Computed values

wurtzite GaN (P6_3mc), iron–germanium complex (Fe_Ga–Ge_Ga), charge +1, spin 5/2, about Cs symmetry, nucleus: Ga with 4 N at 1.93 to 1.99 Å, 3.18 Å from the atom with the most spin, mean of 2 alike / r²SCAN on HSE06 geometries / quadrupole coupling eQVzz/h of ⁶⁹Ga: 12.1 MHz / net spin on the atom (in its Voronoi cell): 0.011 electrons
β-Ga2O3 (C2/m), Li on Ga's site next to Zn on Ga's site, charge 0, spin 1/2, on the Ga site with 4 O at a mean 1.84 Å and the Ga site with 4 O at a mean 1.84 Å, about C1 symmetry, nucleus: Ga with 6 O at 1.94 to 2.09 Å, 1.98 Å from the atom with the most spin / DD-PBE0 on HSE06 geometries / quadrupole coupling eQVzz/h of ⁶⁹Ga: 11.5 MHz / net spin on the atom (in its Voronoi cell): -0.005 electrons